First-principles data

- Sr3TaO6 in P21/c: HSE06 calculated least direct gap 0.35 eV
- Cs4TeS in P4/mmm: r²SCAN+rVV10 calculated least direct gap 2.04 eV, calculated band gap with spin-orbit coupling 1.95 eV
- KTcH$_2$F$_8$ in P-1: HSE06 calculated least direct gap 2.40 eV
- Cu$_5$PS$_4$Cl$_2$ in Amm2: HSE06 calculated least direct gap 2.67 eV, calculated band gap with spin-orbit coupling 2.60 eV
- Li$_2$CeNdSe$_4$ in P2/m: HSE06 (remark: 4f levels left out) calculated least direct gap 2.23 eV
- B₄H₁₆NaSc in Cmcm: HSE06 calculated least direct gap 6.42 eV, calculated band gap with spin-orbit coupling 6.39 eV
- BaLaAuTeSe$_2$ in Cmcm: HSE06 calculated least direct gap 1.82 eV, calculated band gap with spin-orbit coupling 1.65 eV, calculated least direct gap with spin-orbit coupling 1.72 eV
- C$_8$H$_6$N$_2$O in P2$_1$/c: HSE06 calculated least direct gap 4.24 eV, calculated band gap with spin-orbit coupling 3.98 eV
- yttrium(II) oxide (YO) in Pmmn: HSE06 calculated least direct gap 0.76 eV
- Ba$_3$CeTh$_2$N$_6$ in C2/m: HSE06 calculated least direct gap 1.04 eV, calculated band gap with spin-orbit coupling 0.81 eV, calculated least direct gap with spin-orbit coupling 0.81 eV
- Cd2Ru2O7 in Fd-3m: HSE06 calculated least direct gap 1.54 eV
- Sr2YPdO6 in P21/c: HSE06 calculated least direct gap 0.71 eV
- CsSrH2F in P4/mmm: HSE06 calculated least direct gap 3.76 eV, calculated band gap with spin-orbit coupling 3.76 eV
- HgCd$_4$Se$_5$ in R3m: GW (G₀W₀@r²SCAN) calculated least direct gap 0.99 eV, quasiparticle weight at valence top 0.72, quasiparticle weight at conduction bottom 0.75, calculated band gap with spin-orbit coupling 0.89 eV, calculated least direct gap with spin-orbit coupling 0.89 eV
- CaLaCoNbO$_6$ in Pc: HSE06 calculated least direct gap 4.00 eV
- ThSe$_2$Cl$_2$ in C2/m: HSE06 calculated least direct gap 2.03 eV, calculated band gap with spin-orbit coupling 1.88 eV, calculated least direct gap with spin-orbit coupling 2.00 eV
- MnInBr2Cl in P21/m: HSE06 calculated least direct gap 3.84 eV
- MnInBrCl$_2$ in P2$_1$/m: HSE06 calculated least direct gap 3.76 eV
- RbAlP$_2$O$_7$ in P-1: HSE06 calculated least direct gap 7.35 eV, calculated band gap with spin-orbit coupling 7.24 eV
- manganese(IV) fluoride (MnF$_4$) in C2/c: r²SCAN+U+rVV10 calculated least direct gap 1.98 eV
- Ca2ZnAsP in Cmc21: HSE06 calculated least direct gap 1.78 eV, calculated band gap with spin-orbit coupling 1.54 eV
- lutetium trifluoride (LuF$_3$) in Pm-3m: HSE06 calculated least direct gap 8.97 eV, calculated band gap with spin-orbit coupling 8.69 eV, calculated least direct gap with spin-orbit coupling 8.69 eV
- Ba$_2$HfS$_4$ in Pnma: r²SCAN+rVV10 calculated least direct gap 2.82 eV, calculated band gap with spin-orbit coupling 2.82 eV
- Rb$_3$InS$_3$ in C2/m: HSE06 calculated least direct gap 3.46 eV, calculated band gap with spin-orbit coupling 3.41 eV
- Zn$_2$PaI$_8$ in C2/m: HSE06 calculated least direct gap 3.18 eV
- KTl3Co2Cl8 in P-3m1: HSE06 calculated least direct gap 4.55 eV, calculated band gap with spin-orbit coupling 4.38 eV
- KLiY2O4 in Cmcm: HSE06 calculated least direct gap 5.23 eV, calculated band gap with spin-orbit coupling 5.18 eV
- Na2PuO2Cl4 in C2/m: HSE06 calculated least direct gap 2.94 eV
- NaLi$_2$Bi in Fm-3m: r²SCAN calculated least direct gap 1.11 eV, calculated band gap with spin-orbit coupling 0.28 eV
- Ba$_2$Gd$_2$O$_5$ in P4mm: HSE06 calculated least direct gap 3.90 eV
- Fe$_3$(P$_2$O$_7$)$_2$ in P2$_1$/c: HSE06 calculated least direct gap 1.51 eV
- BaAgInSe3 in P21/m: HSE06 calculated least direct gap 1.33 eV, calculated band gap with spin-orbit coupling 1.31 eV